Simulation summary

## unsupported (001) nanosheet comprising 6 cationic layers of antipolar Pbca-Hf$_{0.5}$Zr$_{0.5}$O$_{2}$, indexed on a 10.0 × 5.2 × 5.1 Å cell, Hf and Zr in alternate planes, bare, doped with 2 Gd for Hf and 1 O vacancy per 53 Å² cell, dopants in the outermost cation layer
one-shot HSE06 on r2SCAN+rVV10 orbitals and geometries results
remark: not checked against measurements; includes a lasting rearrangement of the host
solution energy (taking up bixbyite Gd2O3 and giving off monoclinic HfO2): -0.367 eV per Gd